Calculated properties

Crystal; Space group; Functional; Valley splitting of the valence edge in r2SCAN [meV]
zinc-blende BePo; F-43m; r2SCAN with spin-orbit coupling; 0.000